{"compound": "Sn2CGe", "space_group": "P63mc", "method": "PBE", "density [g/cm^3]": 5.911, "mean nearest-neighbor separation [Å]": 2.348, "lattice parameter a [Å]": 3.952, "unit cell dimension c [Å]": 13.38, "average distance from the Sn site to the atoms in its nearest-neighbour shell [Å]": 2.328}